Within MACE-MPA-0 (machine-learned potential), Ni in Fm-3m (+1.5% uniaxial strain along [111]) is found to have an energy relative to the unstrained cell of 2.511 meV/atom and a uniaxial stress, positive in tension of 4.881 GPa.

Within r2SCAN, TaNbO5 in Pm, monoclinic (biaxial ε∥ = +0.8%, (001) plane) is found to have an energy relative to the unstrained cell of 2.331 meV/atom and a mean in-plane stress, positive in tension of 3.775 GPa.

face-centered cubic rhodium metal (biaxial ε∥ = -1%, (110) plane) was studied in MEAM (force field), where its energy relative to the unstrained cell equals 4.904 meV/atom and its mean in-plane stress, positive in tension equals -5.804 GPa.

Within MACE-MPA-0 (machine-learned potential), Sr2Ga2Bi in Cmmm, orthorhombic (biaxial ε∥ = +3%, (001) plane) is found to have an energy relative to the unstrained cell of 8.858 meV/atom and a mean in-plane stress, positive in tension of 1.383 GPa.

Sr2Sc2O5 in P4/mmm, tetragonal (biaxial ε∥ = -2.25%, (100) plane) was studied in rigid-ion Morse (force field), where its energy relative to the unstrained cell equals 8.029 meV/atom and its mean in-plane stress, positive in tension equals -4.184 GPa.

stannite-type Cu2CdSnTe4 (+1.5% [100] uniaxial strain) was studied in PBEsol, where its energy relative to the unstrained cell equals 0.686 meV/atom and its uniaxial stress, positive in tension equals 0.525 GPa.

VAu2 in Cmcm, orthorhombic (ε_biax = -1.5% in the (001) plane, all other strains zero) was studied in PBEsol (remark: doubtful: the cell's symmetry or starting geometry may have kept it from a lower structure), where its energy relative to the unstrained cell equals 9.661 meV/atom.

Within PET-MAD-S 1.6+D3(BJ) (machine-learned potential), MgZnSe2 in P-6m2, hexagonal (+2% [0001] uniaxial strain) is found to have an energy relative to the unstrained cell of 1.716 meV/atom and a uniaxial stress, positive in tension of 1.131 GPa.

Within PBEsol, Y2ScAlN4 in C2/m, monoclinic (+2% [010] uniaxial strain, lateral dimensions fixed) is found to have an energy relative to the unstrained cell of 5.197 meV/atom and a uniaxial stress, positive in tension of 6.848 GPa.

TlAlPo2 in I4/mcm (+4.5% biaxial strain in the (001) plane) was studied in PBEsol, where its energy relative to the unstrained cell equals 16.02 meV/atom and its mean in-plane stress, positive in tension equals 1.692 GPa.

Within r2SCAN, YAuOS in Cmme, orthorhombic (biaxial ε∥ = +2%, (001) plane) is found to have an energy relative to the unstrained cell of 6.541 meV/atom and a mean in-plane stress, positive in tension of 2.938 GPa.

magnesium telluride in F-43m, cubic (biaxial ε∥ = +1%, (110) plane) was studied in BLYP, where its energy relative to the unstrained cell equals 1.427 meV/atom and its mean in-plane stress, positive in tension equals 0.586 GPa.

Within PET-OMAD-S+D3(BJ) (machine-learned potential), Ru2GeSi in P21 (+2.4% biaxial strain in the (010) plane, other dimensions held) is found to have an energy relative to the unstrained cell of 19.43 meV/atom and a mean in-plane stress, positive in tension of 9.332 GPa.

Within r2SCAN, GeSi5 in P3m1, trigonal (+2.4% [11-20] uniaxial strain, lateral dimensions fixed) is found to have an energy relative to the unstrained cell of 6.825 meV/atom and a uniaxial stress, positive in tension of 4.406 GPa.

Within MACE-MPA-0 (machine-learned potential), CaNaAuGeS4 in C2, monoclinic (biaxial ε∥ = -3%, (010) plane) is found to have an energy relative to the unstrained cell of 9.524 meV/atom and a mean in-plane stress, positive in tension of -2.183 GPa.

Within r2SCAN, silver dicyanamide in Pnma, orthorhombic (biaxial ε∥ = +3%, (001) plane) is found to have an energy relative to the unstrained cell of 1.388 meV/atom and a mean in-plane stress, positive in tension of 0.803 GPa.

Within PET-OMat-S (machine-learned potential), Ti3NbMn4 in Pmmm, orthorhombic (+6.75% shear deformation between [010] and [100]) is found to have an energy relative to the unstrained cell of 9.873 meV/atom and a shear stress of 3.524 GPa.

Zr5Tl in Cmmm (+2.4% biaxial strain in the (010) plane, other dimensions held) was studied in PET-OMAD-S (machine-learned potential), where its energy relative to the unstrained cell equals 14.44 meV/atom and its mean in-plane stress, positive in tension equals 4.219 GPa.

Within N12, In2Ga5PSb6 in R3m (+3.6% uniaxial strain along [0001]) is found to have an energy relative to the unstrained cell of 10.11 meV/atom and a uniaxial stress, positive in tension of 3.122 GPa.

pyrochlore lanthanum stannate (-3% [110] uniaxial strain) was studied in r2SCAN, where its energy relative to the unstrained cell equals 9.607 meV/atom and its uniaxial stress, positive in tension equals -7.151 GPa.

Within r2SCAN, B20 cobalt monogermanide in P2_13, cubic (ε_biax = -3.6% in the (001) plane, all other strains zero) is found to have an energy relative to the unstrained cell of 46.47 meV/atom and a mean in-plane stress, positive in tension of -19.05 GPa.

H4FeO2Cl2 in C2/m, monoclinic (-1.5% [001] uniaxial strain) was studied in PBEsol (remark: doubtful), where its energy relative to the unstrained cell equals 0.401 meV/atom.

Sr2InBi5 in Cmmm, orthorhombic (+4.5% shear deformation between [100] and [010]) was studied in HSE06 (remark: doubtful), where its energy relative to the unstrained cell equals 6.036 meV/atom.

Within r2SCAN, Sn2Ge2Si3 in R3m, rhombohedral (biaxial ε∥ = +0.8%, (0001) plane) is found to have an energy relative to the unstrained cell of 1.461 meV/atom and a mean in-plane stress, positive in tension of 1.250 GPa.